When Y6BiO12 in No. 148 is calculated with DFT-r2SCAN, the magnetic moment is 0.05 μB/atom.